DFT results

r²SCAN gives ZrO2:Ga (12.5 cat%) in the monoclinic P21/c phase with compensating V_O on 3.12% of sites (Zr28Ga4O62 SQS supercell, one configuration, matched to the polar phase's (111) plane at 0% biaxial strain, own lowest-energy orientation) (remark: not checked against measurements; the polar phase is strongly distorted; the monoclinic phase is strongly distorted) a relative energy with respect to the ferroelectric Pca2_1 film of 16.9 meV per formula unit.

r²SCAN gives antipolar orthorhombic (Pbca) Hf0.5Zr0.5O2 (clamped to the polar phase's (101) plane at 0% biaxial strain, in its own lowest orientation, one quasi-random Hf16Zr16O64 cell) (remark: not checked against measurements) a relative energy with respect to the ferroelectric Pca2_1 film of -12.0 meV per formula unit.